Calculated properties

Within WC, V5Al in Cmmm (under 15 GPa pressure) is found to have a density of electronic states g(E) within roughly 0.2 eV on either side of the Fermi level of 0.970 states/eV per atom.

Within PBEsol, BaSBr in Immm is found to have an average electron effective mass of 0.85 m₀.